- ZrO$_{2}$–Co$_{3}$Sr interface: DFT (r2SCAN) (remark: a learned potential made the glass) vacuum work function of the electrode cleaved from the insulator 2.69 eV, work of separation W$_{sep}$ without relaxation 2.73 J/m^2
- Al$_{2}$O$_{3}$–HfLa interface: DFT (r2SCAN) (remark: a learned potential made the glass) vacuum work function of the electrode cleaved from the insulator 2.69 eV, work of separation W$_{sep}$ without relaxation 2.83 J/m^2